When near-interface oxygen vacancy in a-HfO2/a-Al2O3 (3-coordinated site (all Al) in amorphous Al2O3, 5.0 Å away from interface 1) is calculated with HSE06 (remark: one site in one model; shallow levels aren't counted; includes a wider rearrangement of the stack; a lower state of another sort isn't counted; a lower structure may be missing), the thermodynamically stable charge state with EF at the valence band maximum of amorphous HfO2 is 2 e and the q(EF = E_CBM), a-HfO2 is 0.00 e.